ZnMgCdSSe$_{2}$ in Cc, no. 9 by PBEsol+U (remark: doubtful: it includes the strain energy of another functional's geometry) -> energy of mixing from CdZn2SSe2 and CdMg2SSe2 in the Imm2 structure 4.305 meV/atom